Simulation summary

We ran r2SCAN-L on SrHfPt (space group P4/nmm, #129) and found that its density of states within about 0.4 eV of the Fermi level is 0.905 states/eV per atom.
We ran WC on HfWSi2C4 (space group P3m1, #156) and found that its density of states within about 0.4 eV of the Fermi level is 0.279 states/eV per atom.
When VCr5Pd2 (space group P-4m2, #115) is calculated with DFT (r2SCAN) (remark: doubtful: this method may have relaxed the cell to another structure than the given one), the density of states within about 0.4 eV of the Fermi level is 1.189 states/eV per atom and the energy of mixing from V3Pd and Cr3Pd in the Pm-3n structure is -9.187 meV/atom.
We ran hybrid DFT (HSE06) on Ba_Sr in SrLaCu2As2 (space group P-3m1, #164) (1 in every 4 substituted) and found that its density of states within about 0.4 eV of the Fermi level is 0.304 states/eV per atom.
We ran HSE12s on Ga substituting for Si (next to 4 Pt, 3 Si and 3 Ti) in TiPtSi2 (space group Pmn21) (1 in 16) and found that its density of states within about 0.4 eV of the Fermi level is 0.329 states/eV per atom.
When Ta substituting for W (10-fold site) in WAl4 (space group Cm) (1 in 6) is calculated with r2SCAN+SOC, the density of states within about 0.4 eV of the Fermi level is 0.296 states/eV per atom.
When C_N (next to 4 Hf and 2 Zr) in Hf2Zr2NbN5 (space group I4mm, #107) (1 in every 25 substituted) is calculated with r2SCAN+D3(BJ), the density of states within about 0.4 eV of the Fermi level is 0.293 states/eV per atom.
When Bi3TeS3 (space group Cm, #8) is calculated with rev-vdW-DF2, the density of states within about 0.4 eV of the Fermi level is 0.336 states/eV per atom.